{"formula": "lanthanum cerium yttrium nitride LaCe2YN4", "sg": "No. 10", "xc": "r2SCAN meta-GGA", "nearest neighbours (Ce–N) [Å]": 2.47, "nearest neighbours (Y–N) [Å]": 2.51, "nearest neighbours (La–N) [Å]": 2.60}
{"formula": "La2Ir4AuSb3", "sg": "P-4m2", "xc": "r2SCAN meta-GGA", "reflectance (450 nm) [%]": 48, "reflectance (550 nm) [%]": 47, "reflectance (633 nm) [%]": 46, "reflectance (650 nm) [%]": 46}
{"formula": "CaGa2O4", "sg": "Ama2", "xc": "r2SCAN meta-GGA", "electron density of states mass [m_e]": 0.38, "effective density of conduction states at 300 K [per cm³]": 5.9e+18, "distance to the next conduction band [eV]": 2.02, "hole mass [m_e]": 1.5, "hole density of states mass [m_e]": 1.7, "effective density of valence states at 300 K [per cm³]": 5.6e+19}
{"formula": "silver nickel fluoride AgNi2F6", "sg": "No. 2", "xc": "r2SCAN+U", "gap slope with pressure [meV/GPa]": -13.5, "calculated gap slope with log volume [eV]": 0.69, "calculated least direct gap slope with log volume [eV]": 1.03, "log moment slope with log volume": -0.01, "hydrostatic bulk modulus [GPa]": 50.7}
{"formula": "Sc4CSe3", "sg": "No. 139", "xc": "r2SCAN meta-GGA", "unscreened plasma energy of free electrons [eV]": 3.80, "least unscreened plasma energy over polarisations [eV]": 2.75, "lowest plasmon [eV]": 1.50, "width of clear window above plasmon [eV]": 0.00, "sunlight absorbed by an opaque piece [%]": 61, "daylight through a 10 nm film [%]": 61}
{"formula": "Heusler TmAu2In", "sg": "No. 225", "xc": "r2SCAN meta-GGA", "mean Bader basin volume (Tm) [Å³]": 14.5, "mean Bader basin volume (Au) [Å³]": 24.2, "mean Bader basin volume (In) [Å³]": 18.5}
{"formula": "Y-Au compound YAu2", "sg": "No. 139", "xc": "r2SCAN meta-GGA", "shear modulus [GPa]": 39.4, "Young's modulus [GPa]": 105, "Poisson ratio": 0.34, "density [g/cm³]": 12.8, "hydrostatic bulk modulus [GPa]": 106, "universal anisotropy index": 0.88}
{"formula": "C16H20N10O8Zn", "sg": "P-1", "xc": "r2SCAN+rVV10 shifted to the HSE06 gap", "onset of direct absorption at 1 per μm [eV]": 4.55, "calculated onset above band gap [eV]": 0.04, "onset of direct absorption at 10 per μm [eV]": 4.84, "direct absorption at 589 nm [per μm]": 0.00, "efficiency of an ideal solar cell 0.5 μm thick by direct absorption [%]": 0.0}
{"formula": "sodium niobium fluoride Na2NbF6", "sg": "No. 136", "xc": "HSE06 hybrid DFT", "calculated least direct gap [eV]": 2.43}
{"formula": "Ti-Nb-Au compound Ti3Nb3Au", "sg": "No. 2", "xc": "r2SCAN meta-GGA", "electrons per atom (filled shells, Ti 3d)": 2.8, "band centre from the Fermi level (filled shells, Ti 3d) [eV]": -1.29, "electrons per atom (filled shells, Nb 4d)": 4.4, "band centre from the Fermi level (filled shells, Nb 4d) [eV]": -1.68, "electrons per atom (filled shells, Au 5d)": 9.4, "band centre from the Fermi level (filled shells, Au 5d) [eV]": -5.47}
{"formula": "Fe-Pd-Au compound Fe2PdAu", "sg": "No. 123", "xc": "r2SCAN meta-GGA", "net moment [μB/atom]": 1.66}
{"formula": "Sc-In-Ga compound Sc2InGa2", "sg": "No. 127", "xc": "r2SCAN meta-GGA", "electrons per atom (filled shells, Sc 3d)": 1.8, "band centre from the Fermi level (filled shells, Sc 3d) [eV]": -1.56, "electrons per atom (filled shells, In 5s)": 1.0, "band centre from the Fermi level (filled shells, In 5s) [eV]": -6.38, "electrons per atom (filled shells, In 5p)": 2.3, "band centre from the Fermi level (filled shells, In 5p) [eV]": -3.14}